Computed values

Calculations on Li2ZnSiO4 (Pmn21) with QSGW with the vertex yield a quasiparticle band gap from QSGW including vertex corrections of 8.31 eV and a lowest direct QP bandgap (QSGW incl. vertex correction) of 8.42 eV. Calculations on trigonal MgBe<sub>2</sub>N<sub>2</sub> (#164) with QSGW with the vertex yield a quasiparticle band gap from QSGW including vertex corrections of 6.66 eV and a lowest direct QP bandgap (QSGW incl. vertex correction) of 7.69 eV.